Calculated properties

ωB97X-D3(BJ) predicts that gaseous BCl2(OiPr)⁺ (doublet, cation of: dichloro(isopropoxy)borane) has a Hirshfeld charge of the boron atom of 0.25 e, a least positive Hirshfeld charge at a single Cl center of 0.03 e, a highest net charge on an individual chlorine atom from Hirshfeld population analysis of 0.05 e, a Hirshfeld charge on the isopropoxide ligand of 0.68 e, a Hirshfeld atomic spin population of boron of 0.01 and a least positive Hirshfeld spin population of any chlorine atom of 0.01.
PBE0-D4//rev-vdW-DF2 predicts that solid Al(C3H9As)Cl3 (C3H9As has SMILES C[As](C)C) (molecular solid, P21/m, 2 f.u. per primitive cell, assumed isostructural with the gallium analogue) (remark: the same calculation in rev-vdW-DF2 missed its lab check on differences between like compounds) has a sublimation energy at 0 K without ZPE of 106.2 kJ/mol, a Δ_subH at 298 K of 100.9 kJ/mol and a DFT-D4 dispersion term in the electronic sublimation energy of 84.1 kJ/mol.
HISS + transition-state theory with r²SCAN prefactors predicts that an O vacancy in amorphous In-Zn oxide (In:Zn = 5:1) (mean over samples) (remark: a learned potential made the glass; not checked against measurements) has a log10 diffusion coefficient (cm²/s) of the defect with charge +2 at T = 100 °C of -18.8, a log10 diffusion coefficient (cm²/s) of the defect with charge +2 at T = 200 °C of -14.9, a log10 diffusion coefficient (cm²/s) of the defect with charge +2 at T = 300 °C of -12.4 and a log10 diffusion coefficient (cm²/s) of the defect with charge +2 at T = 400 °C of -10.7.
DFT (r2SCAN) gives the Σ13 (510)[001] symmetric tilt grain boundary in fcc Cu a shortest copper-copper distance of 2.31 angstrom.
DFT (r2SCAN) gives an O atom (bonded to 3 In; 1.60 Å from the defect) at an O vacancy holding two H (charge +2; as one H on metal and a hydroxyl; the missing O was bonded to 2 In and 1 Zn; nearest metals Zn at 1.9 Å, In at 2.0 Å, In at 2.3 Å, In at 3.2 Å and In at 3.4 Å) in amorphous In-Zn oxide (In:Zn = 1:1) (remark: such values missed their lab check; a learned potential made the glass) a C_Q(¹⁷O) of 4.16 MHz and an electric-field-gradient (EFG) asymmetry η of 0.38.
HSE06 on r²SCAN+rVV10 geometries gives La in place of Ba at the 180° domain wall on (100) in tetragonal BaTiO3 (with a and b clamped to SrTiO3, charge +1, defect at (0, 0, 0) of the non-polar parent's cell, one defect per 65 Å² of wall, wall moving held flat) (remark: not checked against measurements; the defect partly reverses its neighbours; uncorrected for its images' field, which can attract the wall; may not be converged with the cell's length) an energy barrier for the domain wall to step through the defect in the easier direction of 0.289 eV, an energy barrier for the domain wall to step through the defect in the harder direction of 0.407 eV, a largest overall uphill energy for the domain wall to get past the defect, easier of the two directions of 0.414 eV and an overall activation energy for the domain wall to cross the defect, harder direction of 0.415 eV.
r²SCAN+rVV10 predicts that the reaction Mo(CO)5* + H2 → Mo(CO)4(H2)* + CO on amorphous WO3 with 4.1 OH per nm² (a model of tungsten's native oxide), carrying the product of Mo(CO)6 → Mo(CO)5* + CO (slab cell with a surface area of 1.46 nm²) (remark: not checked against measurements; one patch of a glass that a learned potential made; the ligand could probably leave far faster unaided; the precursor's own reaction is doubtful; the reference surface relaxed to a lower form; the saddle may be that of another motion) has a transition-state level, with the zero of energy at the separated reactants of 1.21 eV.
PBE0-D3(BJ)/SMD//B3LYP-D4 gives the aqueous cleavage of the Si-Si bond of SiH(OH)2-SiH3 (a cluster model of silicon) by water (3 further explicit waters, in pure water, direct path with no adduct) (remark: this method missed its lab check) a Gibbs energy change ΔG for forming the prereaction complex from the separated reactants at 25 °C of 3.1 kJ/mol, a Gibbs free energy of TS1 (Si–O formation, Si–Si cleavage and H transfer) relative to the separated reactants at 25 °C of 90.9 kJ/mol, a ΔG of the intermediate vs. separated reactants (bond broken, new group bound to the center, 25 °C) of 65.8 kJ/mol and a ΔG of the product complex vs. separated reactants (25 °C) of -88.0 kJ/mol.
HSE06 ΔSCF on r²SCAN+rVV10 geometries predicts that a C atom (in C2H5Zn; bonded to 2 H, C and Zn) of reacted ZnEt2 (split into C2H5Zn (on O) and C2H5 (on Al)) on a-Al₂O₃ (7.2 OH/nm²) (areal coverage of 0.45 per square nanometer) (remark: its lab check passed, but had no case like this; one small patch, and a learned potential made the glass; the surface is metastable, as it has a lower form; other products may be lower) has a C 1s BE (vs. E_vac of the adsorbate-free surface, one-point calibration to experiment) of 288.49 eV.
PBEsol (partly with r²SCAN force constants) + T-matrix and Boltzmann transport gives an Y-on-Si substitution in 4H-SiC (polytype 4H, cubic (k) Si site, charge state -1, direction-averaged, carrier scattering of phonons omitted) (remark: the same calculation in r2SCAN missed its lab check on dopants that give free carriers; the defect's scattering is probably a little low; from a small supercell, whose images affect the defect strongly) a defect density threshold for 10% suppression of κ_ph at T = 300 K of 1e+18 per cm³ and a defect density threshold for 50% suppression of κ_ph at T = 300 K of 3.7e+19 per cm³.
harmonic transition-state theory on optB88-vdW//rev-vdW-DF2 predicts that the ALD surface step MoO₂F₂* + B* → MoO₂F* + BF* on Mo(110) with 23.2 nm⁻² of preadsorbed B (lateral cell area: 1.12 nm²) (remark: the same calculation in rev-vdW-DF2 missed its lab check on clean surfaces' barriers; may be too fast, as any rise to the separated fragments isn't counted) has a log10 of the forward reaction rate per site in s⁻¹ at unit coverages and 200 °C of 7.3, a log10 of the forward reaction rate per site in s⁻¹ at unit coverages and 300 °C of 8.2 and a log10 of the forward reaction rate per site in s⁻¹ at unit coverages and 400 °C of 8.8.
r²SCAN-D4//ωB97X-D3(BJ) gives the gas-phase dissociative electron attachment e⁻ + CH2SiMe3 → CH3Si(CH2)CH3 + CH3⁻ (parent molecule: trimethylsilylmethyl radical) (remark: not checked against measurements) a thermodynamic threshold (T = 0 K) of 2.41 eV.
HSE06 on r²SCAN geometries gives the recoil ejection of Ge from the surface of clean Ge(100)-p(2×2) with buckled dimers (kick along the outward normal to the Ge atom, which has 3 Ge-Ge bonds to the surface and is outermost, 1.28 nm² cell at 0 K) (remark: the same calculation in r2SCAN missed its lab check on differences between elements' cohesive energies) a neutral Ge removal energy at frozen geometry of 5.24 eV.
harmonic transition-state theory on optB88-vdW//rev-vdW-DF2 predicts that the reaction IrF5* + AlH3F* → IrHF5* + AlH2F* on Ir(111) (remark: the same calculation in rev-vdW-DF2 missed its lab check on barriers; a bond is so stretched that an adsorbate may be little more than its pieces; the barrier may be far too high, as the path may not begin at the reactant's lowest pose; no saddle, and the path may rise further) has a log10 of the forward reaction rate per site in s⁻¹ at unit coverages and 200 °C of -10.9, a log10 of the forward reaction rate per site in s⁻¹ at unit coverages and 300 °C of -6.8, a log10 of the forward reaction rate per site in s⁻¹ at unit coverages and 400 °C of -4.0 and a log10 k_b (s⁻¹ per site, unit coverages) at 300 °C of -1.3.
r²SCAN on r²SCAN+rVV10 geometries predicts that a surface Ni atom (bonded to 5 Si, and to W of the adsorbate; 0.1 Å below the adsorbate-free surface's top heavy atom) beside reacted WCl6 (split into Cl4W (on Ni and Si) and 2 × Cl (on Si)) on clean (010)-oriented NiSi surface (Pnma convention, b shorter than a and c) (areal coverage of 0.89 per square nanometer) (remark: the thin slab distorts; the surface is metastable, as it has a lower form; other products may be lower) has a Ni Bader charge (ground state) of -0.34 e and a Q_Bader of Ni (final state, incl. core-hole charge) of 0.00 e.
HISS gives near-interfacial V_O defect containing 2 added Cl atoms, a-SiO₂ on a-InGaZnO₄ (at a depth of 0.8 Å in amorphous InGaZnO₄ from interface 1) (remark: one site in one model; a lower structure may be missing; includes a wider rearrangement of the stack; not checked against measurements) an E_reaction (passivation, Cl₂ reservoir) at E_F = E_midgap of amorphous InGaZnO₄, negative for exothermic of 0.57 eV and an E_pass for passivation with 2 HCl molecules and H₂ evolution, negative if exothermic, E_F = midgap of amorphous InGaZnO₄ of 2.61 eV.